Calculated properties

N-doped 180° (010) domain wall (N on the O site) in the polar orthorhombic Pca2_1 phase of Hf0.5Zr0.5O2, sign change of the tetragonal order parameter at a locally Pbca wall, polar sheets in register, layer-by-layer cation order along c, charge -1 defect at (x, y, z) = (0.25, 0.25, 0.25) of the nonpolar parent cell, 4-fold O site, one every 53 Å² of wall, O crosses the metal plane during wall migration by LDA on r2SCAN+rVV10 geometries (remark: not checked against measurements; uncorrected for its images' field, which can attract the wall) -> energy barrier for the domain wall to step through the defect in the easier direction 0.780 eV, activation energy for the domain wall to step through the defect (harder direction) 0.795 eV, overall migration barrier of the domain wall past the defect in the easier direction 0.857 eV, largest overall uphill energy for the domain wall to get past the defect, harder of the two directions 0.869 eV
calcium disilicide (space group R-3m), carbon substitutional on silicon (C_{Si}), Si 6c site with nearest-neighbor Si at 2.43 Å by RPBE + defect scattering theory (remark: not checked against measurements) -> average residual resistivity per at.% over crystal directions, dilute limit 10.2 μΩ cm per at.%
rhodium aluminide (space group Pm-3m), isolated [111] nanowire with a diameter of 0.96 nm, made, 28 atoms per unit cell, composition Al14Rh14 by r²SCAN -> mean change in bond length after relaxation, relative to the as-cut structure -1.3 %, max. NW cross-sectional width (nucleus to nucleus) 8.5 Å
freestanding ZrO2 membrane with (001) faces and 6 cation layers, derived from the polar oIII polymorph (Pca2_1), polar axis c, with 2 × (OH⁻ added on the positive face and H⁺ added on the negative face) per 27 Å² cell, faces named by its polarization as cut by one-shot HSE06 on r2SCAN+rVV10 orbitals and geometries (remark: not checked against measurements; the film left that phase as it relaxed, and what it became depends on the search; rough, as the bare film leaves this phase) -> total-energy change per pair of compensating surface charges, relative to the bare film, with H2O consumed (negative if favored) -2.062 eV
single Ru atom on freestanding monolayer h-BN with a divacancy by RPBE on r2SCAN+rVV10 geometries (remark: the same calculation in r2SCAN+rVV10 missed its lab check) -> maximum binding energy over all sites, relative to the free atom (positive = bound) 7.56 eV, energy at the global minimum site vs. adatom on the pristine sheet -7.22 eV
an O vacancy in amorphous In-Ga-Zn oxide (In:Ga:Zn = 2:1:1), 171-atom sample no. 5, Fermi level at the conduction band minimum, against ½O2 by DD-PBE0 (remark: a learned potential made the glass; not checked against measurements) -> combined formation (lowest) and long-range migration energy, E_f + E_b, in the +2 charge state 4.12 eV
bare RuAl(110) surface, F atom (bonded to C; one of 6 alike) of intact adsorbed hexafluoroacetylacetone (enol), areal coverage of 1.00 per square nanometer by PBEsol ΔSCF on r2SCAN+rVV10 geometries (remark: not checked against measurements) -> core-level F 1s binding-energy shift (relative to F bonded to C in gaseous Hhfac, 1.32 Å from its heavy neighbour, after adding the adsorbate-free surface's work function) -2.16 eV
reaction NiCl2(PH3)⁺(g) → NiCl(PH3)⁺(g) + Cl(g) by ωB97M-V//ωB97X-D3(BJ) (remark: not checked against measurements) -> dissociation energy D_0 1.93 eV
Ta3Be2 (space group P4/mbm), r2SCAN structure by LAK + Boltzmann transport with a constant mean free path (remark: not checked against measurements) -> transverse Lorentz-force magnetoresistance Δρ/ρ (mean over three axes, B × MFP = 100 T nm) 0.79 %, transverse Lorentz-force magnetoresistance Δρ/ρ (mean over three axes, B × MFP = 1000 T nm) 26 %, three-axis-averaged longitudinal orbital magnetoresistance at Bλ = 100 T·nm 0.28 %, three-axis-averaged longitudinal orbital magnetoresistance at Bλ = 1000 T·nm 7.3 %
H-covered Ge(110) with one adatom bound to each topmost Ge, etch step (*Ge)(*GeH)2GeH + HF(g) → (*GeH)2GeHF + *GeH (HF breaking the Ge-Ge back bond), 1.36 nm² surface cell by r2SCAN+rVV10 (remark: this method missed its lab check on barriers) -> energy barrier from the adsorbed reactants to the transition state 1.73 eV, transition state energy E_TS referenced to the free reactants 1.58 eV, E_a,rev 1.38 eV
formation of cyclo[C(CC)CHCH(O)CHCHCH]* and H* from cyclo[C(CCH)CHCH(O)CHCHCH]* on the Mo(111) facet by RPBE//rev-vdW-DF2 (remark: not checked against measurements) -> reaction energy at infinite separation of the adsorbed species -0.60 eV
loss of O⁻ from SeO2F2 on gas-phase electron attachment to leave neutral SeOF2 by PBE0-D3(BJ)//ωB97X-D3(BJ) (remark: not checked against measurements) -> 0 K thermochemical threshold energy 0.73 eV
tetragonal (P42/nmc) ZrO2 with Mg on 6.25% of the cation sites and compensating vacancies on 3.12% of the O sites, clamped to the polar phase's (001) plane at 0% biaxial strain, in its own lowest orientation, one quasi-random Zr30Mg2O62 cell by r2SCAN+rVV10 (remark: the tetragonal cell is distorted, and is tetragonal only on average) -> average Bader charge of Mg 1.77 e, average Bader charge of Zr 2.69 e, average Bader charge of O -1.36 e
zinc-blende carborundum, rhodium substitutional on silicon (Rh_{Si}), charge +1, defect conc. 1E20 cm-3, w/o free-carrier scattering by r2SCAN + T-matrix and Boltzmann transport (remark: this method missed its lab check on dopants that give free carriers; the defect's scattering is probably a little low) -> average inverse phonon lifetime due to defects at 2 THz 0.74 ns⁻¹, average inverse phonon lifetime due to defects at 3 THz 7.7 ns⁻¹, average inverse phonon lifetime due to defects at 4 THz 150 ns⁻¹, average inverse phonon lifetime due to defects at 6 THz 110 ns⁻¹, average inverse phonon lifetime due to defects at 8 THz 69 ns⁻¹, average inverse phonon lifetime due to defects at 12 THz 76 ns⁻¹
electron-impact fragmentation of SeO(OH) gas into the cation Se(OH)⁺ and the atomic anion O⁻ by PBE0-D3(BJ)//ωB97X-D3(BJ) (remark: not checked against measurements) -> 0 K thermochemical threshold energy 11.84 eV
(100) surface of LiF, ligand transfer F* + Al(CH3)3 → CH3* + AlF(CH3)2, which hands CH3 to a top Li atom (originally bonded to 5 F), 1.18 nm² surface cell by rev-vdW-DF2//r2SCAN+rVV10 (remark: not checked against measurements; the ligand ends on another atom) -> reaction energy ΔE = E(separated products) − E(separated reactants) 1.48 eV
amorphous InGaZnO4, Ga atom (neighbours O at 1.83, 1.85, 1.88 and 1.90 Å; nearest metal In at 3.02 Å; 4.47 Å from the defect) at an O vacancy (charge +1; the missing O was bonded to 2 In and 2 Ga; nearest metals In at 2.0 Å, Ga at 2.1 Å, Ga at 2.3 Å, In at 2.6 Å and Zn at 2.9 Å) by LAK on r2SCAN geometries (remark: a learned potential made the glass; it may ionize in a larger cell; this form is never the stable one in HSE06) -> s-projected atomic spin population (PAW sphere) 0.008 electrons, p spin population ρ_p inside the atom's PAW sphere 0.008 electrons, d contribution to the atomic spin moment inside the PAW sphere 0.002 electrons
the reaction SiCl(CH3)2* → SiClCH3* + CH3* on W(110) by optB88-vdW//rev-vdW-DF2 (remark: the same calculation in rev-vdW-DF2 missed its lab check; further bonds break past the saddle) -> activation barrier relative to the adsorbed reactant 0.57 eV
gaseous SiF3I⁻, doublet, anion of: trifluoroiodosilane by ωB97X-D3(BJ) -> ZPE 0.231 eV, harmonic wavenumber of the lowest-frequency vibration 104 cm-1, max. harmonic vib. freq. 831 cm-1
HNMe2 adsorbed on hydroxylated monoclinic HfO2(-111), with 2.3 terminal OH and 2.3 bridging OH per nm², molecular adsorption, coverage 0.76 nm⁻² by RPA@PBEsol//r2SCAN+rVV10 (remark: not checked against measurements) -> adsorption energy, negative when adsorption is favourable -1.43 eV
In–Xe pair (neutral atoms, isolated), state: lowest found, energy reference: free atoms by scalar-relativistic MP2 (remark: not checked against measurements) -> interaction potential at an internuclear distance of 1.2 Å 134.2 eV, interaction potential at an internuclear distance of 1.3 Å 91.06 eV, interaction potential at an internuclear distance of 1.4 Å 63.07 eV, interaction potential at an internuclear distance of 1.5 Å 44.35 eV, interaction potential at an internuclear distance of 1.6 Å 31.51 eV, interaction potential at an internuclear distance of 1.8 Å 16.19 eV
GaN(0001) with a 3:4 ratio of adsorbed F to top-layer Ga, surface Ga atom (bonded to 3 N and 2 F; 1.8 Å below the surface's top heavy atom; one of 3 alike) by PBEsol ΔSCF on r2SCAN+rVV10 geometries (remark: its lab check passed, but had no case like this; the slab has an unscreened polarization field; its calibration, in a metal, may not carry over) -> Ga 2p3/2 BE (vs. E_vac, one-point calibration to experiment) 1124.57 eV
wurtzite AlN with Ca on 16.7% of the cation sites and Ti on 16.7% of the cation sites, (0001) film at +1% biaxial strain, one quasi-random Al32Ca8Ti8N48 cell by r2SCAN+rVV10 (remark: the same calculation in HSE06 missed its lab check) -> calculated energy gap (counting any defect levels) 1.61 eV
interstitial H near the interface of Al2O3 on As-terminated In0.5Ga0.5As(001), defect 1.2 Å deep in In0.5Ga0.5As from its bottom As-terminated (001) face (interface 2, with Al2O3), +1 state bonded to 1 As, -1 state to 1 As by HSE (remark: one site in one model; includes a wider rearrangement of the stack; this method missed its lab check) -> U_eff (q = 0) -0.77 eV
gas-phase reaction WF6 + Si(OH)(OSiH3)3 → W(OSi(OSiH3)3)F5 + HF, second reactant: a molecular model of a lone silanol; surface modeled: silica by transition-state theory with Eckart tunneling on r2SCAN-D4//ωB97X-D3(BJ) (remark: not checked against measurements) -> log₁₀ of the second-order rate constant (cm³ molecule⁻¹ s⁻¹) in the infinite-pressure limit at 100 °C -22.8, log₁₀ of the second-order rate constant (cm³ molecule⁻¹ s⁻¹) in the infinite-pressure limit at 200 °C -21.4, log₁₀ of the second-order rate constant (cm³ molecule⁻¹ s⁻¹) in the infinite-pressure limit at 300 °C -20.5, log₁₀ of the second-order rate constant (cm³ molecule⁻¹ s⁻¹) in the infinite-pressure limit at 400 °C -19.9
rearranged fluorinated wurtzite ZnO(10-10) with surface F, after HF adsorption to a coverage of 4.5 nm⁻², 1.34 nm² surface cell by r2SCAN+rVV10 (remark: a rebuilt layer, which a real surface needn't reach) -> ⟨q_Bader⟩ before modification, surface O sites taking up 1 added H -1.27 e, Q_Bader (mean, after modification) of surface O bonded to 1 added H -1.25 e, average initial length of the O–Zn back bonds left unbroken by the modification, for surface O atoms that bond to 1 added H 1.944 Å, average length of the unbroken O–Zn back bonds after surface modification, for surface O atoms with 1 added H attached 2.019 Å
gaseous MoCl4(NEt2), name: tetrachloro(diethylamido)molybdenum by PBE0-D3(BJ)//ωB97X-D3(BJ) (remark: not checked against measurements; the ion is at best metastable) -> adiabatic ionization energy (AIE) 8.13 eV
aqueous-phase scission of the Si–Si bond in SiH3-SiH3 (a molecular model of silicon) by HF, 3 added explicit waters, c(etchant) = 1 mol/L, direct no-adduct path instead of the lowest path located by DLPNO-CCSD(T)/CBS//B3LYP-D4 plus ωB97M-V/SMD solvation (remark: this method missed its lab check) -> largest free energy barrier at 25 °C measured from the reactants or any preceding minimum 126.2 kJ mol⁻¹
Cl at 12.1 atoms per nm² sandwiched by CsCl-type NiAl(110) on either side, sequence from the lowest layer up, close-packed atomic rows parallel to each other by RPBE (remark: the same calculation in r2SCAN missed its lab check; an idealized interface; the parted faces rebuild; a small or negative work is unsure; a lower structure may exist) -> work of separation at the weakest cut -0.14 J/m²
MoO2Br* → MoO2* + Br* on the Si-terminated tetragonal MoSi2(112) surface by r2SCAN+rVV10//rev-vdW-DF2 (remark: this method puts whole depositions too far uphill; the surface itself rearranges) -> reaction energy at infinite separation of the adsorbed species -0.31 eV
(2×1)-reconstructed Si(100) surface with each dimer atom capped by a single H, etch step (*Si)2(*SiH)Si(OH) + H2O(g) → (*Si)(*SiH)Si(OH)2 + *SiH (H2O breaking the Si-Si back bond), 1.18 nm² surface cell by r2SCAN+rVV10 (remark: not checked against measurements) -> adsorption energy ΔE_ads of the unreacted species (more negative = more strongly bound) -0.51 eV, relative energy of the product (separated reactants = 0) -0.37 eV, reaction energy from separated reactants to product at the most favorable site found -0.43 eV
charge-compensated Y/Ga co-doped polar orthorhombic ZrO2 (Pca2_1) with Y on 6.25% and Ga on 6.25% of cation sites and vacancies on 3.12% of O sites, fully relaxed, one Zr28Y2Ga2O62 special quasirandom structure (SQS), single-domain, x_1 along the long axis and x_3 along P, with P referenced to fluorite by GGA-PBEsol (remark: not checked against measurements) -> elastic stiffness constant C11 306 GPa, elastic stiffness constant C22 371 GPa, elastic stiffness constant C33 364 GPa, elastic stiffness constant C23 129 GPa, elastic stiffness constant C13 114 GPa, elastic stiffness constant C12 134 GPa